Calculations on As₃Ba₄Sb in P1 with DFT-r2SCAN yield a ΔE_mix vs. C2/m BaSb and C2/m BaAs of 18.20 meV atom⁻¹.